We ran r2SCAN meta-GGA on AlN in the sodium chloride structure with Be occupying 6.25% of the cation positions and 2.08% of the N positions left vacant to balance the charge (unstressed, disorder represented by a single Al45Be3N47 quasirandom cell) (remark: the same calculation in HSE06 missed its lab check) and found that its theoretical Eg (counting any defect levels) is 1.87 eV.
When Li on Ni's site in MnP-type NiSi (Pnma) is calculated with RPBE (remark: not checked against measurements), the minimum principal component of the elastic dipole tensor (positive = expansive) is 2.6 eV, the middle principal value of the elastic dipole tensor Pij (positive = expands the crystal) is 2.9 eV and the largest eigenvalue of the defect force-dipole tensor (positive when the defect expands the lattice) is 3.1 eV.
We ran rev-vdW-DF2 on Cl loss from SiH3Cl* to give SiH3* and Cl* on the Si-terminated (112) facet of tetragonal-phase MoSi2 already carrying 12.1 O adatoms per nm² (lateral cell area: 1.24 nm²) (remark: this method missed its lab check on clean surfaces' barriers; the surface itself rearranges; the layer has a lower arrangement that the search missed; may include a further rebuilding of the surface) and found that its barrier height from the adsorbed reactant to the transition state is 1.26 eV and its activation barrier for the back reaction starting from separately adsorbed products is 1.28 eV.
When the band of the torsion of SH bonded to Zn (mixed with the bend of SH bonded to three Zn; the higher in wavenumber of 2 such; one mode per cell) on zinc-blende ZnS(110) with 1 ML of H2S (one per surface Zn), one-third dissociated into SH and H (A_cell = 1.2 nm²) is calculated with DFT (PBEsol), the ω_harm is 489 cm⁻¹.
When Cd-doped antipolar orthorhombic Pbca HfO2 with 3.12% Cd on the cation sites and 1.56% charge-compensating O vacancies on the O sites (unstressed, disorder represented by a single Hf31CdO63 quasirandom cell) is calculated with r²SCAN+rVV10, the mean Bader charge on Cd atoms is 1.32 e, the mean Bader charge on Hf atoms is 2.73 e and the mean Bader charge on O atoms is -1.36 e.
When single Co atom on freestanding InSe monolayer with one Se vacancy in the top Se layer (relaxed adsorption geometry, approach from above, periodic sheet of 63 atoms) is calculated with HSE06+rVV10 on r²SCAN+rVV10 geometries, the highest occupied level relative to vacuum on the atom side is -5.45 eV and the energy of the lowest unoccupied state referenced to the atom-side vacuum level is -4.43 eV.
We ran DD-r²SCAN on a complex of an interstitial F atom and substitutional Au in diamond cubic Si (Fd-3m) (overall spin moment 0 μB when the defect charge is +2, 1 μB when it is +1) (remark: it has rearranged away from the named sites) and found that its transition level ε(+/2+) measured from the VBM is 0.10 eV and its transition level ε(+/2+) measured down from the CBM is 1.05 eV.
When a Cl atom (in C2H6ClSi; bonded to Si, and to Ru of the surface) of reacted SiMe2Cl2 (split into C2H6ClSi (on Ru) and Cl (on Ru)) on bare Ru(0001) (coverage 0.99 per nm²) is calculated with r²SCAN+rVV10 (remark: other products may be lower), the r(Cl-Si) is 2.24 Å, the r(Cl_ads–Ru_surf) is 2.49 Å and the height relative to the topmost heavy atom of the surface before adsorption is 2.5 Å.